DFT results

| compound | system | theory | number of excess majority-spin electrons at a distance of 1.6 Å | number of excess majority-spin electrons at a distance of 1.8 Å | number of excess majority-spin electrons at a distance of 2 Å | number of excess majority-spin electrons at a distance of 2.2 Å | number of excess majority-spin electrons at a distance of 2.4 Å |
|---|---|---|---|---|---|---|---|
| isolated system of one neutral tin atom and one neutral bismuth atom | lowest unrestricted SCF solution located | scalar-relativistic r²SCAN | 1 | 1 | 1 | 1 | 1 |